First-principles data

With r2SCAN, we obtain for LiBO2 (space group Cc) an electronic permittivity by r2SCAN of 2.80.
With r2SCAN, we obtain for V2TcO6 (space group C2/m) a formation energy of -2.3 eV per atom.